Computed values

compound	symmetry	case	functional	remark	result
Ti2AlC	P63/mmc	Ca migration by the vacancy mechanism, on Al's site, paired with a vacancy of Al	r2SCAN	this method missed its lab check; a structure wasn't relaxed in its final electronic state; diffusion in real samples may be far faster	E_a for diffusion, equilibrium c_v, vs. bulk Al 3.88 eV
reaction Rh(EtCp)(chd)* → Rh(chd)* + (EtCp)* on Rh(211) precovered with 7.9 NH per nm²	-	1.78 nm² cell, chd: 1,3-cyclohexadiene	harmonic transition-state theory on r2SCAN+rVV10//rev-vdW-DF2	the same calculation in rev-vdW-DF2 missed its lab check on clean surfaces' barriers; only an estimate, as no saddle converged; the slab's lower magnetic state isn't used; may be too fast, as any rise to the separated fragments isn't counted	log10 of the forward rate coefficient in s⁻¹ at 200 °C -3.1; log10 of the forward rate coefficient in s⁻¹ at 300 °C -0.5; log10 of the forward rate coefficient in s⁻¹ at 400 °C 1.3; decadic logarithm of the reactive sticking coefficient at 300 °C in the absence of blocking by the layer -6.6
an O vacancy with added H near the interface of Al2O3 on Al0.25Ga0.75N(0001)	-	0.8 Å into the amorphous Al2O3 from interface 1, the Ga face, (0001), of Al0.25Ga0.75N against Al2O3	HSE06	one site in one model	net spin magnetic moment in charge state +1 0.00 Bohr magnetons; shortest bond distance from the H atom, to a neighbouring Ga, charge state +1 1.667 Å; IAO partial charge on H (charge state +1) -0.19 e
reactant complex of the gas-phase ligand exchange Ti(N(CH3)2)2Cl2 + AlH3 → TiH(N(CH3)2)2Cl + AlH2Cl	-	in the singlet electronic state	ωB97X-D3(BJ)	-	entropy difference ΔS vs. free reactants (298 K, 1 bar) -179.6 J/(mol K); internuclear distance R(Ti–Al) of the additional bond between the two reactant fragments 2.81 Å; Ti-Al Mayer bond order (extra bond between the reactants) 0.23; internuclear distance R(N–Al) of the additional bond between the two reactant fragments 1.93 Å; N-Al Mayer bond order (extra bond between the reactants) 0.65; net Hirshfeld charge on the first reactant moiety 0.11 e
adsorbate-free Ge(100) with buckled Ge-Ge dimers in a p(2×2) arrangement	-	C atom (in C4H10N; bonded to 3 H and C; one of 2 alike) of the adsorbed product of the step SiH2(NEt2)2 → SiH2(NEt2)* + NEt2*, 0.78 nm⁻² coverage	HSE06 ΔSCF on r2SCAN+rVV10 geometries	its lab check passed, but had no case like this; the product may have lower forms	binding energy E_b of the carbon 1s level with respect to the vacuum level of the surface without adsorbates (calibrated to one measured line) 289.59 eV
Ti-O bond-breaking reaction in aqueous etching of Ti silicate by the F⁻ ion (cluster model TiF3-OSi(OH)3)	-	with 3 extra explicit water molecules and 1 M etchant, route where the new group first attaches to the metal	r2SCAN-D4/SMD//B3LYP-D4	this method missed its lab check; the metal has fewer neighbors than in many solids, so may react far more easily than its film; the metal may hold too few waters; ωB97M-V's barriers on metals are below measured ones; forms with a further bridge, which can be much lower, were left out	Gibbs free energy barrier at 25 °C (largest rise from the reactants or any preceding minimum) 36.2 kJ/mol; log10 of the Eyring rate constant per bond (s⁻¹) at 25 °C and 1 M etchant 6.4
Ir	Fm-3m	free-standing 5.12 nm thick (111) film, 23 atomic layers	r2SCAN	-	relaxed d_1,2 (top layer = 1) 2.173 Å; relaxed d_2,3 (top layer = 1) 2.211 Å; relaxed d_3,4 (top layer = 1) 2.233 Å
α-cristobalite SiO2(101) with 4.9 single silanols per nm²	-	reaction O-AlH2(NEtMe2)* + H2O → O-AlH(OH)(NEtMe2)* + H2 (co-reactant's ligand exchange; following O-H* + AlH3(NEtMe2) → O-AlH2(NEtMe2)* + H2; the grafted Al is bonded to one O of the surface), 1.63 nm² cell	transition-state theory on r2SCAN+rVV10	this method missed its lab check on barriers	lg(k/s⁻¹) for passage over the barrier from the adsorbed state at 400 °C 8.9
the reaction CH3CHI* → CH2CHI* + H* on Cu(111)	-	-	harmonic transition-state theory on RPBE//rev-vdW-DF2	only an estimate, as no saddle converged; further bonds break past the saddle	log10 of the forward rate coefficient in s⁻¹ at 200 °C -2.3; log10 of the forward rate coefficient in s⁻¹ at 300 °C 0.3; log10 of the forward rate coefficient in s⁻¹ at 400 °C 2.2; log10 of the reverse reaction rate per site in s⁻¹ at unit coverages and 300 °C 3.4
Mn substituting for Ti at the (113) twin boundary in C54 TiSi2	-	1.4 solute atoms per nm², with a the shortest axis and c the longest	r2SCAN + Landauer transport	this method missed its lab check on pure metals' clean boundaries; what a magnetic solute adds depends strongly on the functional; the functionals differ on the solute's moment; may not be converged	ΔRA relative to the clean boundary 0.16 fΩ m²; resistance–area product (RA) 1.83 fΩ m²; average probability of electron reflection 52.4 %; area-normalised Landauer conductance, G/A 0.2859 ×10¹⁵ S/m²
F-terminated m-HfO2(-111) (18.3 F nm⁻²)	-	N atom (bonded to 2 C and Si, and to Hf of the surface; one of 2 alike) of intact adsorbed SiH(NMe2)3, 0.76 nm⁻² coverage	r2SCAN+rVV10	the surface is metastable, as it has a lower form; a bond of the surface opens	length of the N–C bond 1.49 Å; length of the N–Si bond 1.77 Å; adsorbate–substrate bond distance d(N–Hf) 2.46 Å; z − z(top heavy atom of the adsorbate-free surface) 1.8 Å
polar o-Hf0.5Zr0.5O2 co-doped on the cation sublattice with Ba (3.12%) and Ta (6.25%)	-	0 GPa, Zr15Hf14Ta2BaO64 quasirandom supercell, single configuration	LDA	not checked against measurements	mean optical dielectric constant 5.40
wurtzite GaN	P63mc	Re on Ga's site, charge +2, 2 unpaired electrons, no free-carrier scattering, averaged over directions	PBEsol (partly with r2SCAN force constants) + T-matrix and Boltzmann transport	the same calculation in r2SCAN missed its lab check on dopants that give free carriers; the defect's scattering is probably a little low; leaves out scattering by the defect's spin or reorientation; from a small supercell, whose images affect the defect strongly	concentration of defects at which the phonon thermal conductivity at 300 K falls by 10% 3.1e+18 cm⁻³; concentration of defects at which the phonon thermal conductivity at 300 K falls by 50% 4.7e+19 cm⁻³
Bi_4 cluster on the clean GaAs(110) surface	-	lowest-energy structure found, unreacted with the surface	rev-vdW-DF2	the same calculation in r2SCAN+rVV10 missed its lab check	cluster binding energy per atom vs. separated adatoms on the surface (positive = bound) 0.75 eV; adatom detachment energy (one atom, final state an isolated adatom) 1.67 eV; mean adsorption energy per atom relative to free atoms (positive = exothermic) 2.79 eV; reaction energy for dissociation into adsorbed fragments of 2 and 2 atoms 1.82 eV
clean MgO(100)	-	ordered monolayer of the amine C8H19N (R-NH2 → RNH2*, R = octyl)	optB88-vdW on rev-vdW-DF2 geometries	not checked against measurements; a small difference, which magnifies errors	grafting energy per additional molecule between grafting densities of 3.25 and 3.79 nm⁻² (negative = favourable) -1.6 eV; grafting energy per additional molecule between grafting densities of 3.79 and 4.55 nm⁻² (negative = favourable) -1.8 eV
Cl substituting for Ni at the coincidence interface of Si-terminated NiSi2(111) with N-terminated TiN(111)	-	substituting for Ni 1.7 Å from the interface plane, one solute atom per 0.88 nm², matched at 7:12 surface cells, rotated by 10.9°, TiN strained by -2.8% and -2.8%	r2SCAN	not checked against measurements; an idealized interface, with no sites tried inside the TiN	solute segregation energy, referenced to a substitutional site in bulk NiSi2 (negative values favour segregation) -3.35 eV
cubic ordered AlSb0.75As0.25	P-43m	W interstitial (W_i), ordered phase of the alloy, optimal growth conditions for incorporation, W chemical potential 0 eV relative to its elemental reference	r2SCAN+rVV10 with HSE06 band edges	a lower state may be missing; the defect may not keep this charge in a larger cell; not checked against measurements	charge-state -1 formation energy (E_F at the VB maximum) 5.65 eV
amorphous mixed oxide of indium, gallium and zinc in the atomic proportions 2:1:3	-	O atom (bonded to 2 In and 1 Zn; 3.06 Å from the defect) at an O vacancy holding one H (charge -1; as H on metal; the missing O was bonded to 1 In and 2 Zn; nearest metals Zn at 1.2 Å, In at 1.8 Å, Zn at 2.0 Å, Zn at 3.2 Å and Zn at 3.3 Å)	HSE06 on r2SCAN geometries	such values missed their lab check; a learned potential made the glass; it may ionize in a larger cell; metals trap two of the electrons, and in HSE06 such forms are almost never as stable as charge +1	electric quadrupole coupling constant C_Q of the O-17 nucleus 5.40 MHz
amorphous In-Zn mixed oxide with a molar In-to-Zn ratio of 1:3	-	O atom (bonded to 4 Zn; 2.41 Å from the defect) at interstitial H (charge -1; as a hydroxyl; nearest metals Zn at 2.4 Å, Zn at 2.4 Å, Zn at 2.7 Å, Zn at 2.8 Å and Zn at 2.9 Å)	r2SCAN	not checked against measurements; a learned potential made the glass; it may ionize in a larger cell; metals trap two of the electrons, and in HSE06 such forms are almost never as stable as charge +1; includes a lasting rearrangement of the glass; without the cell's charged background, about 0.2 eV higher per unit of positive charge; with the core hole its sign may differ	initial-state O 1s binding energy relative to the average for oxygen in the defect-free film -0.01 eV; defect-induced initial-state shift in the O 1s binding energy of the same atom -0.13 eV
gas-phase protolysis Ru(acac)2(CO)2 + HCOOH → Ru(HCOO)(acac)(CO)2 + Hacac	-	Hacac: acetylacetone (enol), acac: acetylacetonate	ωB97X-D3(BJ)	-	entropy of reaction at 298 K and 1 bar 21.2 J/(mol K); ΔZPE of reaction 0.5 kJ/mol
oxidation of the Si–Ge bond in SiGe (modeled by the cluster SiH3-GeH3) by H2O2 combined with HF in aqueous solution	-	microsolvated by 3 additional waters, 1 M etchant with its components preassociated, oxidation via a stepwise route	LC-ωPBE-D3(BJ)/SMD//B3LYP-D4	this method missed its lab check; ωB97M-V's barriers for Ge and SiGe are far above those from measured etch rates	Gibbs free energy barrier at 25 °C (largest rise from the reactants or any preceding minimum) 147.6 kJ/mol; common logarithm of the transition-state theory (TST) rate per bond per second with 1 molar pre-associated etchant at 25 °C -13.1
reaction ScCp2Cl* → ScCp2* + Cl* on Al/Sc-terminated Al3Sc(111) precovered with 15.3 Al per nm²	-	supercell area of 2.03 nm²	harmonic transition-state theory on RPBE//rev-vdW-DF2	the surface itself rearranges; the layer rearranges into a higher form than its reference, and a lower one may exist; only an estimate, as no saddle converged; may be too fast, as any rise to the separated fragments isn't counted	log10 of the forward rate coefficient in s⁻¹ at 200 °C 2.6; log10 of the forward rate coefficient in s⁻¹ at 300 °C 4.3; log10 of the forward rate coefficient in s⁻¹ at 400 °C 5.6; log10 of the reaction probability per gas-surface collision at 300 °C -9.5
amorphous In-Ga-Zn oxide (In:Ga:Zn = 5:1:3)	-	O atom (bonded to 2 In and 2 Zn at 1.93 to 2.15 Å), defect-free, quenched sample 5	r2SCAN with semicore states	such values missed their lab check; a learned potential made the glass	electric quadrupole coupling constant C_Q of the O-17 nucleus 2.93 MHz
cubic diamond (carbon)	-	Be–vacancy pair (Be_C–V_C), total spin moment of 1 μB in the -1 charge state and 2 μB in the -2 charge state	r2SCAN	-	generalised configuration coordinate offset ΔQ between the -1 and -2 charge states 0.55 amu^½ Å; largest atomic displacement between the -1 and -2 charge states 0.16 Å